Simulation summary

We ran r²SCAN on a small electron polaron in Ca2VO4Cl [Pbcm] and found that its self-trapping energy is 1.01 eV, its level position below the CBM is 2.10 eV, its distortion energy E_dist is 1.09 eV and its hopping activation energy E_a is 0.33 eV.
When a small electron polaron in NaSi (sodium silicide) [C2/c] is calculated with r²SCAN (remark: no self-trapped carrier was found), the self-trapping energy is 0.00 eV.
When a small electron polaron in RuGa2 [Fddd] is calculated with r²SCAN (remark: no self-trapped carrier was found), the self-trapping energy is 0.00 eV.
When a small electron polaron in CoGeTe [Pbca] is calculated with r²SCAN (remark: no self-trapped carrier was found), the self-trapping energy is 0.00 eV.
We ran r²SCAN on a self-trapped hole (STH) in Cu2CdGeTeS3 [Cm] (remark: no self-trapped carrier was found) and found that its self-trapping energy is 0.00 eV.
We ran r²SCAN on a self-trapped hole in Y4C7 [P21/c] (remark: no self-trapped carrier was found) and found that its self-trapping energy is 0.00 eV.
When a self-trapped electron in Sr2BiScO6 [P21/c] is calculated with r²SCAN, the self-trapping energy is 0.53 eV, the level position below the CBM is 1.55 eV, the distortion energy E_dist is 1.02 eV and the hopping activation energy E_a is 0.34 eV.
When a self-trapped hole (STH) in fischesserite (Ag3AuSe2) is calculated with r²SCAN (remark: no self-trapped carrier was found), the self-trapping energy is 0.00 eV.